According to PET-OMat-S (machine-learned potential), LaScCS [R3m, no. 160] has an elastic tensor component C44 of 60.47 GPa, a ν_H of 0.315, a v_L (polycrystal) of 5.535 km s⁻¹, an isotropic aggregate V_S of 2.879 km s⁻¹ and a θ_D from elastic constants of 358.1 K.

According to MACE-MPA-0 (machine-learned potential), VNb2C2 [R-3m, no. 166] has an elastic tensor component C44 of 89.39 GPa, a ν_H of 0.316, a v_L (polycrystal) of 7.836 km s⁻¹, an isotropic aggregate V_S of 4.065 km s⁻¹ and a θ_D from elastic constants of 589.4 K.